Computed values

| Crystal | Case | Theory | Remark | Quadrupole coupling C_Q of ⁷¹Ga [MHz] |
|---|---|---|---|---|
| low-density a-InGaZnO4 (ρ = 5.24 g/cm³) | Ga atom (bonded to 4 O; 3.09 Å from the defect) at interstitial H (charge -1; as H on metal; nearest metals Ga at 1.5 Å, Ga at 2.8 Å, Zn at 3.0 Å, Ga at 3.1 Å and Zn at 3.7 Å) | LAK on r²SCAN geometries | such values missed their lab check; a learned potential made the glass; usually not the lowest form at this charge | -14.0 |